First-principles data

YScGaN3 (Imm2) / r²SCAN / formation energy from the elements -1.35 eV atom⁻¹
CsCoCl3 (P6_3/mmc, hexagonal) / PBE / net spin moment 0.60 μB per atom
RuFe2Ni (P4/mmm) / PBE / lattice parameter a 2.978 Å / lattice parameter c 5.577 Å / D_calc 9.112 g/cc / mean distance to the closest neighbouring atom 2.508 Å / shortest Ni nearest-neighbour distance 2.491 Å / longest Ni–X distance (X = first-shell neighbor) 2.978 Å
rock-salt SiC (Fm-3m) / r²SCAN / N(E) within ~0.2 eV of EF 0.111 states/eV per atom / total-energy difference E − E_Pmma 323.6 meV per atom
ordered W0.25Mo0.75S3 (Pm, monoclinic) / HSE06@PBE / calculated smallest valence-to-conduction band gap at the same k-point 1.877 eV
MnMgOS (Cm, monoclinic) / PBE / formation energy from the elements -1.30 eV atom⁻¹
ordered In0.5Ga0.5N (P3m1, trigonal), +2.4% shear strain between [0001] and [1-100] / GFN1-xTB (tight binding) / frequency of the lowest Γ-point optical mode (negative values denote imaginary frequencies) 78.47 1/cm
TaNb3As2P2 (Pmm2, orthorhombic) / SevenNet-l3i5 (machine-learned potential) / VRH shear modulus G 83.84 GPa / VRH-averaged elastic modulus E 218.5 GPa / Poisson's ratio (Voigt–Reuss–Hill average) 0.303 / polycrystalline longitudinal sound velocity 6.024 km s⁻¹ / aggregate shear-wave velocity VS 3.202 km s⁻¹ / Debye temperature derived from elastic moduli 413.9 K
ScGaN2 (Pna21) / PBE / formation energy from the elements -1.04 eV atom⁻¹
dolomite-type SrB2SnO6, +3% biaxial strain in the (0001) plane, other dimensions held / PET-MAD-S 1.6 (machine-learned potential) / E(ε) − E(0) 20.94 meV per atom / half-trace of the in-plane stress tensor (compression negative) 8.832 GPa
LuF3 (P-3m1, trigonal), -2.4% uniaxial strain along [0001] / PBE+D3 / calculated band gap 6.78 eV
SrSnO3 (Pm-3m, cubic), at 20 GPa / PBEsol (remark: without LO-TO splitting) / maximum zone-center phonon frequency (no LO-TO splitting) 845 1/cm